DFT-r2SCAN predicts that Sc₆SnGeN [F4̄3m] has a volume of 19 Å³ per atom.
DFT-r2SCAN gives a neutral vacancy on the Cd sublattice (site 3 of 5) in Cd₅STe₄ [Cm] (periodic cell with 30 atoms) (remark: doubtful) a net magnetic moment of the simulation cell (spin only) of 0.499 μ_B and a largest atomic spin magnetic moment of 0.086 μ_B.
DFT-PBEsol predicts that As replacing Al (site 3 of 3) in WAl₅ [P6₃22] (10% As doping) has a N(E) within ~0.4 eV of EF of 0.310 states/eV per atom.
DFT-HSE06 predicts that Rb₂HOCl(010) [P2₁/m] (slab thickness = 6.6 Å) has an ionization energy of 5.3 eV.
DFT-PBEsol gives Ca2Ni2OF11 [P1] (middle pair) a calculated widest band gap in the vicinity of the Fermi level of 0.583 eV and a calculated energy of the lowest unoccupied state relative to the highest occupied state of 0.583 eV.
DFT-PBEsol gives YPt2Al [R-3m] a ΔHf of -1.1 eV atom⁻¹.
PET-OMat-S (machine-learned potential) predicts that Sr₃CaHf₄Sb₈ [R3̄m] has an elastic Debye temperature θD of 207.8 K.
DFT-r2SCAN gives a neutral Co vacancy (site 3 of 3) in V2Co3NiSi6 [R3m] (36-atom cell) a N(E) within ~0.4 eV of EF of 0.418 states/eV per atom.
r²SCAN+D3(BJ)+SOC predicts that PtCu₃(100) [I4/mmm] (slab thickness = 9.3 Å) (remark: doubtful: it includes the strain energy of another functional's geometry) has a surface energy γ of 2.4 J m⁻².
r²SCAN+rVV10 gives Pd replacing Ni in ZrNi₂Si₂ [I4/mmm] (1 of 10 replaced) a substitution energy E_sub of 0.3 eV.
MACE-MPA-0 (machine-learned potential) predicts that Ba2Nb2O7 [C2/m] (remark: without LO-TO splitting) has a top zone-centre optical mode of 837 1/cm.
DFT-HSE06 predicts that Fe₄TeSe₃S₄ [Cm] has a calculated band gap Eg of 0.8 eV.
BLYP predicts that NbMo₂(110) [I4/mmm] (slab thickness = 9.0 Å) (remark: doubtful: it includes the strain energy of another functional's geometry) has a surface energy γ of 2.1 J m⁻².
vdW-DF2 gives a neutral vacancy on the Au sublattice (next to 8 Au, 1 Ba and 5 Pd) in BaPd₅Au₇ [C2] (pure-element reservoirs, 26-atom supercell) (remark: doubtful: it includes the strain energy of another functional's geometry) a formation enthalpy of -0.2 eV.
DFT-HSE06 gives Ba3La3As2PSe3 [Cm] a ΔHf of -2.0 eV atom⁻¹.
PET-OMat-S (machine-learned potential) gives SrMg₅In₆ [Cmmm] (remark: doubtful: it relaxed to a cell whose proportions differ from the given one's by over 8%) a ΔHf of -0.2 eV atom⁻¹.
MACE-MPA-0 (machine-learned potential) predicts that Sr₂GaNbO₆(100) [I4/m] (slab thickness = 11.1 Å) has a surface energy γ of 1.0 J m⁻².
DFT-PBEsol gives the (100) surface of NaLi2AgI4 [I-42m] (9.9 Å film) a surface energy γ of 0.3 J m⁻².
PET-MAD-S 1.6 (machine-learned potential) gives Pb₂HgSnTe₃Se [Pm] a polycrystalline shear modulus in the Voigt-Reuss-Hill approximation of 13.06 GPa, a VRH-averaged elastic modulus E of 32.97 GPa, a highest zone-center phonon frequency of the computed cell of 144.4 1/cm, a Poisson's ratio (Voigt–Reuss–Hill average) of 0.262, a longitudinal wave speed cL in a polycrystal of 2.342 km s⁻¹ and a polycrystalline shear wave velocity of 1.330 km s⁻¹.
DFT-HSE06 gives I replacing Te (site 3 of 4) in Cd₅ZnS₂Te₄ [P1] (1 of 8 replaced) a calculated widest band gap in the vicinity of the Fermi level of 1.384 eV and a calculated energy of the lowest unoccupied state relative to the highest occupied state of 0.000 eV.
r²SCAN+SOC predicts that the (110) surface of Y2CuGa [Fm-3m] (9.9 Å film) has a surface energy γ of 1.2 J m⁻².
PET-MAD-S 1.6 (machine-learned potential) gives a neutral Ir self-interstitial in IrGe₄ [C2/c] (Ir-rich case, periodic cell with 30 atoms) a formation enthalpy of 0.8 eV.
r²SCAN+rVV10 gives RaMnTeO₆ [P312] a calculated widest band gap in the vicinity of the Fermi level of 2.186 eV and a calculated energy of the lowest unoccupied state relative to the highest occupied state of 2.186 eV.
HSE06+D3(BJ) gives Na substituting for Nb (site 1 of 2) in NbS3-I [P-1] (1 in 8) a calculated energy of the lowest unoccupied state relative to the highest occupied state of 0.033 eV.
r²SCAN+D3(BJ)-ATM gives Ga replacing Si in NbSiSe [P4/nmm] (1 of 8 replaced) a N(E) within ~0.4 eV of EF of 0.383 states/eV per atom.
r²SCAN+rVV10 gives Rb₂NiCl₅(100) [I4mm] (slab thickness = 17.6 Å) an ionization energy of 6.8 eV.
DFT-PBEsol gives Zr replacing Ti in Ti₂Zn₅Sn [Pbam] (1 of 8 replaced) a N(E) within ~0.4 eV of EF of 0.417 states/eV per atom.
DFT-PBEsol predicts that CoPtNiAl [Cm] has a N(E) within ~0.4 eV of EF of 1.066 states/eV per atom, a spin polarisation in the vicinity of the Fermi level of -43.77 % and a largest atomic spin magnetic moment of 1.233 μ_B.
DFT-r2SCAN predicts that Fe₂GaAl [Fm3̄m] has a N(E) within ~0.4 eV of EF of 1.073 states/eV per atom, a spin polarisation in the vicinity of the Fermi level of -72.47 % and a largest atomic spin magnetic moment of 2.418 μ_B.
DFT-r2SCAN gives Mg₂Si₂PAs₃ [P1] a volume of 23 Å³ per atom.
HSE06+D3(BJ) gives Ta3TeI7 [P63mc] a me* of 0.97 m_0.
r²SCAN+rVV10 gives a sheet of NbSeSI2 [P-1] (1 layer) a conduction band minimum below the vacuum level of 3.8 eV.